First-principles data

Within DFT-r2SCAN, the recoil ejection of SO from the surface of monolayer of MoS2, then modified (S replaced by 2 O: 2.9 per nm²) (recoil group: whole SO, direction: outward normal, S-O bonds to surface: 2, depth of group's S below highest atom: 0.87 Å, cell: 1.40 nm², temperature: 0 K) is found to have a mean length of its S-O bonds to the surface (before the kick) of 1.64 Å, a S-O bond length within the group (before the kick) of 1.43 Å, a total Bader charge of the group (before the kick) of 1.21 e, a Bader charge of the kicked S (before the kick) of 2.47 e and a mean Bader charge of the O bonded to it (before the kick) of -1.14 e.

O_i in a-In-Ga-Zn-O (In:Ga:Zn = 1:3:2) (at a site where it rests at charge 0 as a peroxide ion, with O bonded to Ga at 1.94 Å, Ga at 2.12 Å, and O bonded to Zn at 2.02 Å, Ga at 2.16 Å, Zn at 2.19 Å) was studied in HISS (remark: a learned potential made the glass; not checked against measurements, and a related check on crystals missed; a single hole may be bound too weakly; one site in one model; a lower form of another sort isn't counted), where its effective correlation energy U equals -0.80 eV.

CH₂C(O)CC(CH)O* → CH₂C(O)CCO* + CH* on Ir(211) precovered with 3.7 O atoms/nm² (in-plane cell area 1.09 nm²) was studied in rev-vdW-DF2 (remark: this method missed its lab check on clean surfaces' barriers), where its activation barrier from the adsorbed reactant equals 1.43 eV, its reverse activation barrier from the separately adsorbed products equals 1.45 eV and its energy of the transition state less that on the clean surface, both relative to the gas equals 1.31 eV.

Within PW6B95-D3(BJ)//ωB97X-D3(BJ), the gas-phase ligand exchange MoO2(acac)2 + SiH2I2 → MoO2(acac)I + SiH2IOC(CH3)(CHC(CH3)(O)) (acac: acetylacetonate) (remark: not checked against measurements; a far lower saddle may exist) is found to have an activation enthalpy at 298 K (from separated reactants, singlet path) of 19.6 kJ/mol.

The reaction SnCl4(g) → SnCl3* + Cl* (dissociative adsorption) at the two atoms of one dimer (bare Ge and bare Ge) on H/Ge(001)-(2×1), H-covered everywhere but the reaction site (A = 2.56 nm² per surface cell) was studied in HSE06-D3(BJ)//r2SCAN+rVV10 with a ωB97M-V cluster correction (remark: not checked against measurements), where its reaction energy (from the separated reactants to the product) equals -2.81 eV.

Within RPBE//r2SCAN+rVV10, bare Ag(111) following sulfur adsorption, 10.4 × 10¹⁴ cm⁻² S added (surface area of 0.86 nm² per cell) (remark: a rebuilt layer, which a real surface needn't reach; r2SCAN+rVV10 missed its lab check on level shifts) is found to have a work function of 4.94 eV and a change in work function from the unmodified surface of 0.68 eV.

Within DFT-r2SCAN, substitutional Si on the B site next to an interstitial H atom (Si_{B}–Hᵢ) in cubic boron nitride (charge 0, C3v symmetry, local vibrational mode: the 2nd highest of 2, 2-fold degenerate) is found to have a harmonic wavenumber of 1843 cm-1, a harmonic wavenumber (from the fewer displacements used to compare functionals) of 1845 cm-1 and a harmonic wavenumber (D in place of the defect's H) of 1368 cm-1.

Within r2SCAN on r2SCAN+rVV10 geometries, an F atom (bonded to Al of the surface; one of 2 alike) of reacted hexafluorobutadiene (split into 2 × F (on Al) and C4F4 (on Al)) on bare Al(111) (coverage 0.91 per nm²) (remark: other products may be lower) is found to have a Bader charge of F (ground state) of -0.87 e, a Bader charge of F (with the core hole, counting its charge) of -0.07 e, an adsorbate's gain of Bader electrons with the core hole (which overstates the charge transfer) of 0.29 and a range of the initial-state F 1s shifts over the like atoms (highest less lowest) of 0.26 eV.

Interstitial S (Sᵢ) diffusion in tantalum mononitride (P6̄m2) (resting configuration: S on an N site, N pushed out, highest-energy saddle for in-plane (001) diffusion, S bonded to 3 N and 3 Ta) was studied in DFT-r2SCAN, where its vibrational energy ħω of S in the fixed host (lower of two modes across the path) equals 58 meV and its vibrational energy ħω of S in the fixed host (higher of two modes across the path) equals 79 meV.

The band of the Zn-O stretch of O bonded to two Ga and two Zn (mixed with the Zn-C stretch of CH2 bonded to C and Zn; one mode per cell) at the reacting site before the step O-H* + O-ZnEt* → (O)2Zn* + C2H6 (earlier: ZnEt2 binds at O-H and loses Et as C2H6) on amorphous InGaZnO₄ with a surface OH density of 6.9 nm⁻² (in-plane cell area of 1.2 nm²) was studied in rev-vdW-DF2 (remark: one small patch, and a learned potential made the glass), where its mean length of the stretching bonds equals 1.939 Å.

A Ga atom (bonded to 4 O; 3.65 Å from the defect) at an O vacancy (charge 0; the missing O was bonded to 2 Ga and 1 Zn; nearest metals Zn at 1.6 Å, Ga at 1.7 Å, Ga at 1.7 Å, Ga at 3.2 Å and Ga at 3.7 Å) in a-Ga-Zn-O (cation ratio Ga:Zn = 5:1) was studied in DFT-r2SCAN (remark: not checked against measurements; a learned potential made the glass; with the core hole its sign may differ), where its initial-state Ga 1s binding-energy shift (relative to its element's mean in the defect-free film) equals 0.51 eV and its initial-state Ga 1s binding-energy shift (relative to the same atom without the defect) equals 0.00 eV.

Substitutional Ga on the Mg site next to substitutional N on the O site (GaMg–NO) in magnesia (charge -1, spin 1/2, about C4v symmetry, nucleus: Mg with 6 O at 2.02 to 2.11 Å, 4.24 Å from the atom with the most spin, mean of 4 alike) was studied in DFT-HSE06 (remark: this charge is never the stable one; the isotropic part lacks core polarization), where its principal ²⁵Mg hyperfine value (smallest in size) equals -6.23 MHz, its principal ²⁵Mg hyperfine value (middle in size) equals -6.24 MHz and its principal ²⁵Mg hyperfine value (largest in size) equals -7.06 MHz.

Within LC-ωPBE-D3(BJ)/SMD//B3LYP-D4, the aqueous cleavage of the B-O bond of BF2-OSi(OH)3 (a cluster model of borosilicate glass) by HF with H3PO4 (3 further explicit waters, etchant at 1 mol/L, its parts already together, associative path) (remark: this method missed its lab check; rough, as its top isn't a saddle) is found to have a Gibbs energy barrier at 25 °C (largest rise from the reactants or any minimum reached first) of 87.9 kJ/mol and a log10 of the Eyring rate per bond in s⁻¹ (25 °C, 1 mol/L of preassociated etchant) of -2.6.

A Ga atom (bonded to 4 O at 1.85 to 1.89 Å) in amorphous Ga-Zn oxide (Ga:Zn = 2:1) (defect-free, quenched sample 6) was studied in LAK on r2SCAN geometries (remark: such values missed their lab check; a learned potential made the glass), where its quadrupole coupling C_Q of ⁷¹Ga equals 12.9 MHz.

The reaction NH3(g) → NH2* + H* (dissociative adsorption; NH2 goes to the Ga atom and H to the N atom) at two bonded surface atoms (bare Ga and bare N) on clean GaN(101̄0) with one Mg atom substituted at the nearest same-type surface site not bonded to the reaction site (A = 1.32 nm² per surface cell) was studied in HSE06-D3(BJ)//r2SCAN+rVV10 (remark: not checked against measurements), where its reaction energy (from the separated reactants to the product) equals -2.35 eV.

Within rev-vdW-DF2 with HSE06 band edges, an interstitial K atom (Kᵢ) in zinc(II) selenide (Δμ_i = 0 for all elements, relative to the elemental phases) (remark: a lower state may be missing; not checked against measurements) is found to have a formation energy with Fermi level in mid gap of 1.17 eV and a most stable charge with Fermi level in mid gap of 1 e.

Within DFT-r2SCAN, Si on Ga's site with added H near the interface of Si3N4 on the polar faces of GaN (0.8 Å from the Si₃N₄/Ga-face GaN(0001) interface (interface 1), on the GaN side) (remark: one site in one model; not checked against measurements) is found to have a binding energy (positive if bound) relative to a free H atom (charge +1 before and after) of 0.92 eV, a binding energy (positive if bound) relative to a free H atom (charge 0 before and after) of 3.00 eV and a binding energy (positive if bound) relative to a free H atom (Fermi level at the CBM of GaN) of 2.38 eV.

An O atom (bonded to 4 In at 2.08 to 2.59 Å) in a-In-Zn-O (cation ratio In:Zn = 1:1) (quenched sample no. 5, free of defects) was studied in r2SCAN with semicore states (remark: such values missed their lab check; a learned potential made the glass), where its quadrupole coupling C_Q of ¹⁷O equals 2.65 MHz.

Within binary-encounter-Bethe (BEB) theory on Hartree-Fock orbitals with an ωB97M-V threshold, gaseous PH(NEt2)2 (name: bis(diethylamino)phosphine) (remark: not checked against measurements) is found to have an electron-impact ionization rate coefficient (Maxwellian electrons, kT = 2 eV) of 8.7e-16 m³/s, an electron-impact ionization rate coefficient (Maxwellian electrons, kT = 3 eV) of 6e-15 m³/s, an electron-impact ionization rate coefficient (Maxwellian electrons, kT = 5 eV) of 3.7e-14 m³/s and an electron-impact ionization rate coefficient (Maxwellian electrons, kT = 10 eV) of 1.9e-13 m³/s.

P on W's site in amorphous W50Si20N30 (mean over sites) was studied in PBEsol on r2SCAN geometries (remark: not checked against measurements; a learned potential made the glass), where its substitution energy (against bulk P and bulk W) equals 1.13 eV.

An O atom (bonded to C, and to Hf of the surface) of intact adsorbed Mo(CO)6 on hydroxyl-covered m-HfO₂(1̄11) with terminal OH at 2.3/nm², bridging OH at 2.3/nm² and H₂O at 2.3/nm² (adsorption density 0.76 nm⁻²) was studied in r2SCAN ΔSCF on r2SCAN+rVV10 geometries (remark: not checked against measurements), where its core-level O 1s binding-energy shift (relative to O bonded to C in gaseous hexacarbonylmolybdenum) equals -0.49 eV, its initial-state part of the O 1s shift (relative to O bonded to C in gaseous hexacarbonylmolybdenum) equals 0.55 eV and its final-state (screening) part of the O 1s shift (relative to O bonded to C in gaseous hexacarbonylmolybdenum) equals -1.04 eV.

an additional titanium atom in the amorphous Al₂O₃ matrix (+1 charge state, Fermi level at the middle of the gap, averaged over supercells using the most stable site in each) was studied in PBEsol on r2SCAN geometries (remark: not checked against measurements; a learned potential made the glass; charge or spin leaves the guest in some cells; an electronic state is unsure), where its solution energy (against bulk Ti) equals 0.33 eV and its solution energy (against a free Ti atom) equals -5.49 eV.

A Zn atom (bonded to 4 O; 2.79 Å from the defect) at an O vacancy holding one H (charge -1; as H on metal; the missing O was bonded to 3 In and 1 Zn; nearest metals In at 2.0 Å, Zn at 2.4 Å, In at 2.4 Å, In at 2.5 Å and Zn at 2.9 Å) in amorphous In-Ga-Zn-O (In:Ga:Zn = 2:1:3) was studied in DFT-r2SCAN (remark: not checked against measurements; a learned potential made the glass; metals trap two of the electrons, and in HSE06 such forms are almost never as stable as charge +1; includes a lasting rearrangement of the glass; without the cell's charged background, about 0.2 eV higher per unit of positive charge; with the core hole its sign may differ), where its initial-state Zn 1s binding-energy shift (relative to its element's mean in the defect-free film) equals -0.07 eV and its initial-state Zn 1s binding-energy shift (relative to the same atom without the defect) equals 0.12 eV.

Within HISS, Zr on Si's site next to a vacancy of Si in α-quartz SiO2 (P3221) (net spin 1 μB at charge -1 and 0 μB at charge -2) (remark: the same atoms are lower as another defect; it has rearranged away from the named sites) is found to have a mass-weighted displacement ΔQ between the charge states (-1/-2) of 3.15 amu^½ Å and a largest displacement of an atom between the charge states (-1/-2) of 0.24 Å.

An In atom (bonded to 5 O and 1 H; to 6 O without the defect; 1.88 Å from the defect) at an O vacancy holding two H (charge 0; as two H on metals; the missing O was bonded to 2 In and 2 Zn; nearest metals Zn at 2.1 Å, In at 2.3 Å, In at 2.5 Å, In at 3.0 Å and Zn at 3.3 Å) in a-In-Zn-O (cation ratio In:Zn = 2:1) was studied in LAK on r2SCAN geometries (remark: such values missed their lab check, which had only other elements; a learned potential made the glass; includes a lasting rearrangement of the glass), where its quadrupole coupling C_Q of ¹¹⁵In equals -164 MHz.

Within RPBE//rev-vdW-DF2, the reaction Hf(cyclo[CCHCHCHCH])CpCl* → Hf(cyclo[CCHCHCHCH])(Cp)* + Cl* on Hf/N-terminated HfN(100) (remark: this method puts whole depositions too far uphill) is found to have a reaction energy (each species adsorbed separately) of 0.06 eV.

the gas-phase dissociative ionization e⁻ + YCl3(NMe3) → YCl2(NMe3) + Cl⁺ + 2 e⁻ was studied in ωB97M-V//ωB97X-D3(BJ) (remark: not checked against measurements), where its thermochemical threshold energy at 0 K equals 18.81 eV.

Within optB88-vdW//rev-vdW-DF2, the surface reaction SiCl₂I₂(a) → SiClI₂(a) + Cl(a) on the Si termination of HfSi(210) (unit cell axes b < c < a) (remark: not checked against measurements; a pose with a barely broken bond is lower) is found to have a reaction energy (each species adsorbed separately) of -1.20 eV.

Within r2SCAN with HSE06 band edges, substitutional F on the S site (FS) in sphalerite (zinc(II) sulfide) (remark: the host's gap may be too narrow; this method missed its lab check) is found to have a transition level above valence band (+1/-1) of 2.54 eV and a transition level below conduction band (+1/-1) of 0.83 eV.

The band of the bend of SiH bonded to two Ge and Si (2 modes per cell) at the reacting site after the step PH3(g) → PH2* + H* (at the two atoms of one dimer (bare Si and bare Si)) on clean Si₀.₂₅Ge₀.₇₅(001) with the 2×1 reconstruction (in-plane cell area of 2.5 nm²) was studied in DFT-PBEsol (remark: not checked against measurements; the product may have lower forms; rough, from few k-points), where its infrared intensity (per cell, summed over both in-plane directions) equals 880 km/mol.

the gas-phase ligand exchange MoF6 + Ga(CH3)3 → Mo(CH3)F5 + Ga(CH3)2F was studied in PBE0-D3(BJ)//ωB97X-D3(BJ) (ωB97X-V for some structures) (remark: not checked against measurements), where its activation enthalpy at 298 K (from separated reactants, singlet path) equals 31.3 kJ/mol.

Substitutional Cu on the Al site (CuAl) in rhombohedral perovskite lanthanum aluminum oxide (M_tot = 1 μ_B at q = -1, M_tot = 0 μ_B at q = -2) was studied in HISS (remark: such values missed their lab check), where its emission width at 0 K (hole capture at charge -2) equals 0.56 eV.